Calculated properties

According to r²SCAN, Ag solute at the Σ5(001) twist GB in bcc Mo (dopant on Mo site, 2.01 dopant atoms/nm²) has a shortest Ag-Mo distance of 2.58 Å, a Bader charge of the Ag solute of -0.66 e and an expansion normal to the boundary, relative to the clean one of 0.04 Å.
At the rev-vdW-DF2 level, Rh(hfac)(CO)₂* → Rh(CF₃C(O)CC(CF₃)O)(CO)₂* + H* on Rh(111) at 10.2 Si per nm² precoverage (1.57 nm² cell, hfac: hexafluoroacetylacetonate) (remark: this method missed its lab check on clean surfaces' barriers; the surface itself rearranges; the barrier may be too high, as the path starts above the reactants' lowest state) shows an activation barrier from the adsorbed reactant of 0.71 eV.
According to r2SCAN+rVV10, the reaction HF(g) → F(surface) + 1/2 H2(g) on F/GaAs(110) with 22.2 F atoms nm⁻² adsorbed on the originally clean surface (lateral cell area of 1.35 nm²) (remark: this method missed its lab check on metals; a rebuilt layer, which a real surface needn't reach) has a mean reaction energy (from zero up to this coverage) of -0.62 eV.
At the r2SCAN with HSE06 band edges level, Pd on Dy's site in Dy2O3 (Ia-3) (on the 8a site with 6 O neighbours at a mean 2.28 Å, with the pure elements as reservoirs) (remark: the guest's 4f shell is frozen; not checked against measurements) shows a formation energy with Fermi level in mid gap of 9.26 eV and a most stable charge with Fermi level in mid gap of -1 e.
At the binary-encounter-Bethe (BEB) theory on G0W0 levels//ωB97X-D3(BJ) level, gaseous GaCl2(AsH3) (name: (arsine)dichlorogallium) (remark: this method missed its lab check) shows a peak total electron-impact ionization cross section of 15.5 Å².
At the r²SCAN level, an O atom (bonded to 2 Ga and 1 Zn; 2.94 Å from the defect) at interstitial H (charge -1; as H on metal; nearest metals Zn at 1.7 Å, Ga at 1.8 Å, In at 2.6 Å, Ga at 3.0 Å and Zn at 3.0 Å) in amorphous indium gallium zinc oxide with an atomic ratio of In:Ga:Zn = 2:1:3 (remark: not checked against measurements; a learned potential made the glass; usually not the lowest form at this charge; without the cell's charged background, about 0.2 eV higher per unit of positive charge; with the core hole its sign may differ) shows an initial-state O 1s binding-energy shift (relative to its element's mean in the defect-free film) of 0.32 eV and an initial-state O 1s binding-energy shift (relative to the same atom without the defect) of -0.02 eV.
At the rev-vdW-DF2 level, an ordered monolayer of the thiol C6H5F9S (R-SH → RS* + H*, R = 1H,1H,2H,2H-perfluorohexyl, H* on a surface anion) on bare (001) surface of the monoclinic polymorph of HfO₂ (1.9 molecules/nm², 1 per cell) (remark: this kind of calculation missed its lab check; includes a rearrangement of the surface) shows a monolayer thickness (from the uncoated surface's top atom to the molecules', not counting H) of 5.2 Å.
At the ωB97M-V/C-PCM//B3LYP-D4 level, the cleavage of the Ti–O bond of the titanium silicate cluster model Ti(OH)₃-OSi(OH)₃ by HF₂⁻ in water (explicit solvation by 3 further H2O, 1 mol dm⁻³ etchant, mechanism in which the metal first coordinates the new ligand) (remark: this method missed its lab check; includes the metal's uptake of water; the metal may hold too few waters; forms with a further bridge, which can be much lower, were left out) shows a Gibbs energy of the third intermediate relative to the separated reactants (with the bond whole and a new group other than water on the metal, 25 °C) of -43.9 kJ/mol and a Gibbs energy of the fourth transition state relative to the separated reactants (Ti-O breaks, 25 °C) of -35.0 kJ/mol.
According to LAK on r2SCAN geometries, a Ga atom (bonded to 4 O; 3.46 Å from the defect) at interstitial H (charge -1; as a hydroxyl; nearest metals In at 2.3 Å, Ga at 2.5 Å, Ga at 2.6 Å, Ga at 2.7 Å and Zn at 3.0 Å) in amorphous In-Ga-Zn oxide (In:Ga:Zn = 2:3:1) (remark: such values missed their lab check; a learned potential made the glass; metals trap two of the electrons, and in HSE06 such forms are almost never as stable as charge +1; includes a lasting rearrangement of the glass; the sign means little, as η is near 1) has a quadrupole coupling C_Q of ⁷¹Ga of -14.3 MHz.
At the transition-state theory with Eckart tunneling on ωB97M-V//ωB97X-D3(BJ) level, the protonolysis reaction B(CH₃)₃(g) + CH₃OH(g) → B(CH₃)₂(OCH₃)(g) + CH₄(g) (remark: this method missed its lab check on rates) shows a log10 of the rate constant in cm³ molecule⁻¹ s⁻¹ (100 °C, high-pressure limit) of -25.9, a log10 of the rate constant in cm³ molecule⁻¹ s⁻¹ (200 °C, high-pressure limit) of -23.6, a log10 of the rate constant in cm³ molecule⁻¹ s⁻¹ (300 °C, high-pressure limit) of -22.0 and a log10 of the rate constant in cm³ molecule⁻¹ s⁻¹ (400 °C, high-pressure limit) of -20.8.
According to rev-vdW-DF2 with HSE06 band edges, Nᵢ in antimonselite (Sb₂Se₃) (chemical potentials referenced to the elemental phases) (remark: a lower state may be missing; not checked against measurements) has a formation energy with Fermi level in mid gap of 1.84 eV and a most stable charge with Fermi level in mid gap of -1 e.
According to r2SCAN ΔSCF on r2SCAN+rVV10 geometries, an O atom (in OH; bonded to H, and to C of the surface; accepting an H bond from O, donating an H bond to O) of reacted H2O (split into CH4O (with CH3 from the slab, with no bond to the surface) and H (on O)) on α-cristobalite-type SiO₂(101) with a surface OCH₃ concentration of 4.9 × 10¹⁸ m⁻² (surface concentration Γ = 0.61 nm⁻²) (remark: not checked against measurements; other products may be lower) has a core-level O 1s binding-energy shift (relative to O bonded to 2 H in gaseous H2O) of -2.20 eV, an initial-state part of the O 1s shift (relative to O bonded to 2 H in gaseous H2O) of -0.14 eV and a final-state (screening) part of the O 1s shift (relative to O bonded to 2 H in gaseous H2O) of -2.06 eV.
According to r²SCAN, an O atom (bonded to 1 In and 3 Zn; 3.32 Å from the defect) at an O vacancy holding two H (charge 0; as two H on metals; the missing O was bonded to 2 In and 2 Zn; nearest metals Zn at 2.1 Å, Zn at 2.1 Å, In at 2.2 Å, In at 2.8 Å and Zn at 3.2 Å) in amorphous InZnO_x (In/Zn = 1/5) (remark: not checked against measurements; a learned potential made the glass; with the core hole its sign may differ) has an initial-state O 1s binding-energy shift (relative to its element's mean in the defect-free film) of 0.04 eV and an initial-state O 1s binding-energy shift (relative to the same atom without the defect) of 0.02 eV.
According to DD-PBE0 on HSE06 geometries, N(O)-N(O) in monoclinic ZrO₂ (P2₁/c) (charge +2, spin 1, on the O site with 3 Zr at a mean 2.09 Å and the O site with 3 Zr at a mean 2.09 Å, about C1 symmetry, nucleus: N with 1 N at 1.26 Å and 2 Zr at 2.23 to 2.28 Å, part of the defect and with the most spin) (remark: the ground state is unsure) has an isotropic ¹⁴N hyperfine coupling a of 11.5 MHz, an axial ¹⁴N hyperfine coupling b (A∥ = a + 2b) of -11.1 MHz and a net spin on the atom (in its Voronoi cell) of 0.833 electrons.
According to PBEsol ΔSCF on r2SCAN+rVV10 geometries, a C atom (bonded to H, O and 2 C) of intact adsorbed AlMe2(OiPr) on β-Si₃N₄(0001) with 6.0 F and 6.0 NH per nm² (surface concentration Γ = 0.67 nm⁻²) (remark: not checked against measurements; at best metastable, as a reacted form is lower) has a core-level C 1s binding-energy shift (relative to C bonded to H, O and 2 C in gaseous AlMe2(OiPr)) of -0.90 eV.
At the binary-encounter-Bethe (BEB) theory on G0W0 levels//ωB97X-D3(BJ) level, gaseous VO(OiPr) (name: isopropoxooxovanadium) (remark: not checked against measurements) shows a total electron-impact ionization cross section at 10 eV of 0.132 Å², a total electron-impact ionization cross section at 12 eV of 0.692 Å², a total electron-impact ionization cross section at 15 eV of 2.38 Å², a total electron-impact ionization cross section at 20 eV of 5.88 Å², a total electron-impact ionization cross section at 30 eV of 10.9 Å² and a total electron-impact ionization cross section at 50 eV of 15.2 Å².